Simulation summary

Bi2TeO6 [Aea2]
functional: DFT (LDA)
remark: doubtful: it includes the strain energy of another functional's geometry
heat of formation: -1.51 eV/atom

cubic Na9NTe3 [Pm-3m, #221]
functional: hybrid DFT (HSE06)
computed min. direct gap: 1.578 eV

triclinic SrAg2SnS3Se [P1, #1]
functional: PET-OMat-S (machine-learned potential)
G_VRH: 10.25 GPa
polycrystalline Young's modulus (Hill): 27.53 GPa
Poisson's ratio (Voigt–Reuss–Hill average): 0.343
polycrystalline longitudinal sound velocity: 2.981 km/s
speed of sound (shear waves, polycrystal): 1.456 km/s
Θ_D (elastic): 165.1 K

trigonal TiV3Sn2Ge2 [P3m1, #156]
functional: DFT (r2SCAN)
remark: doubtful
calculated density: 6.701 g/cm³
mean nearest-neighbour (NN) spacing: 2.557 angstrom
cell parameter a: 3.540 angstrom
lattice constant c: 13.32 angstrom
avg. NN distance at the Sn site (6 neighbors): 2.796 angstrom

cubic ZnPd2In [Fm-3m, #225]
functional: rMS-RPBEl
volume per atom: 15.8 Å3/atom

monoclinic NaN3
functional: DFT (r2SCAN)
volume per atom: 13.8 Å3/atom

tetragonal Cu2CoGaSe4 [I-42m, #121]
functional: v2-sregTM
average DOS within approximately ±0.2 eV of the Fermi level: 0.382 states/eV per atom
electron spin polarization in an energy window around E_F: 53.81 %
largest single-site spin moment (m_max): 2.019 μB

BaAg2GeSSe3 [Cm], -0.75% uniaxial strain along [100]
functional: SevenNet-0 (machine-learned potential)
strain energy: 0.072 meV per atom
tension-positive uniaxial stress: -0.114 GPa